Tl2TeBr6 (space group Fm-3m) was studied in r2SCAN+rVV10, where its lowest optical vibration at Γ equals -35 cm⁻¹ and its highest vibration at Γ, with the longitudinal shift equals 226 cm⁻¹.
Within a learned potential, quasi-harmonic to first order, on a structure that the potential relaxed and DFT didn't, NaYCu2O4 (space group P4/mmm) is found to have a mean linear thermal expansion at 300 K by a learned potential of 14.5 10⁻⁶/K, a mean Grüneisen parameter at 300 K by a learned potential of 1.32, a thermal pressure coefficient at 300 K by a learned potential of 3.89 MPa/K, a thermal expansion along a at 300 K by a learned potential of 7.6 10⁻⁶/K, a thermal expansion along b at 300 K by a learned potential of 7.6 10⁻⁶/K and a thermal expansion along c at 300 K by a learned potential of 28.2 10⁻⁶/K.
InSCl (space group Pmmn) was studied in r2SCAN meta-GGA, where its volume equals 25 Å³ per atom.
WTiC2 (space group P63/mmc) was studied in r2SCAN meta-GGA, where its states at Fermi level equals 0.09 per eV per atom.
Within optB86b-vdW, SnI2 (space group Cmcm) is found to have a density of 5.01 g/cm³. Experimentally, SnI2 (monoclinic, C2/m) has a density of 5285 kg/m³ (298 K).
SmO2H (space group P21) was studied in r2SCAN meta-GGA, where its electronic permittivity equals 3.58, its lowest optical vibration at Γ equals 59 cm⁻¹, its highest vibration at Γ, with the longitudinal shift equals 3805 cm⁻¹ and its mean frequency of the polar vibrations equals 62 cm⁻¹.
Sn2InCl5 (space group I4/mcm) was studied in r2SCAN+rVV10 with independent particles and HSE06's gap, where absorption reaches 1 per μm, where its photon energy at which absorption reaches 1 per μm equals 3.65 eV.
Within r2SCAN meta-GGA, delta-Ga2O3 is found to have an energy of formation of -2.1 eV per atom. In experiments on Ga2O3 (C2/m), the formation enthalpy is -1089 kJ/mol (298.15 K).
ZnPtNbLi (space group F-43m) was studied in r2SCAN, of the electrons alone, at long wavelengths, where its refractive index equals 4.960 and its birefringence equals 0.000.
Ni3CsAs3 (space group P63/m) was studied in r2SCAN+rVV10, where its net moment equals 0.0 μB per atom.
Within r2SCAN+rVV10, LuNa3F6 (space group Cm) (remark: without LO-TO splitting) is found to have a top optical phonon of 437 cm⁻¹.
PaNaO3 (space group R-3) was studied in DFT (PBEsol), where its density equals 6.39 g/cm³.